First-principles data

S$_3$SeZn$_4$ in P-43m, #215, I replacing S (I$_{S}$), an ordered alloy by r2SCAN => Bader charge of the I atom in charge state +1 -0.41 e
GaAl3P4 in P-43m, I on P's site, an ordered alloy by r2SCAN => Bader charge of the I atom in charge state +2 -0.75 e, Bader charge of the I atom in charge state 0 -0.83 e